[LDA] Ge2Si [Pmm2, #25], P substitutional on Si (site 1 of 4), site fraction 1/16 (remark: doubtful): substitution energy = 0.37 eV
[MACE-MPA-0 (machine-learned potential)] ZrTa7C4 [P3m1, #156]: volume = 14.1 Å³/atom
[PBEsol] BaAgInP2 [C2/m, #12], neutral Ba vacancy, 30 atoms/cell: calculated gap between filled and empty levels = 0.000 eV
[TPSS] RuIr2NiAl4 [P4mm, #99], neutral Ru on the Ir site (14-fold site), 32 atoms/cell: density of states within about 0.4 eV of the Fermi level = 0.260 states/eV per atom
[r2SCAN] ordered Hg0.6Zn0.4Se [Cm, #8]: lattice constant a = 14.00 Å, lattice constant b = 4.201 Å, lattice constant c = 10.35 Å
[PBEsol] CoAgCu3 [R3m, #160]: lattice constant a = 2.601 Å, lattice constant c = 31.62 Å
[LDA] Sc3Si5 [P31m], Ga substituting for Si (6-fold site), 1 in 15: density of states within about 0.4 eV of the Fermi level = 0.351 states/eV per atom
[HSE06+D3(BJ)] 4Hb-TaS2: density of states within about 0.4 eV of the Fermi level = 0.404 states/eV per atom
[r2SCAN] Cs2TlVF6, (110) film, about 13 Å thick: largest spin moment on one atom = 1.635 μB
[r2SCAN] CsAlH2 [Cmcm, #63], (100) slab, film 5.9 angstroms in thickness: ionization energy = 1.74 eV
[r2SCAN+D3(BJ)-ATM] BiPO4 [Cmcm, #63], (100) slab, film 10.5 angstroms in thickness: surface energy = 0.61 J/m2
[r2SCAN] SrWGaO5 [C2/c, #15]: density of states within about 0.4 eV of the Fermi level = 0.323 states/eV per atom
[r2SCAN] Ta2IrAl3 [P6_3/mmc, #194], (10-10) slab, film 4.4 angstroms in thickness: work function = 3.97 eV
[r2SCAN] AuAg3 [C2/m, #12]: lattice constant a = 9.613 Å, lattice constant b = 2.900 Å, lattice constant c = 5.043 Å, density = 12.47 g/cm³, mean distance to the nearest neighbour = 2.890 Å, β of the conventional cell = 99.60 °
[r2SCAN] NiFe, (110) film, about 10 Å thick ({110} on the underlying cubic axes), with Co for the outermost Fe: net magnetic moment = 1.72 μB/atom
[HSE06] ordered In0.4Ga0.6Sb [I-4m2, #119], (100) slab, film 6.7 angstroms in thickness: electron affinity = 4.36 eV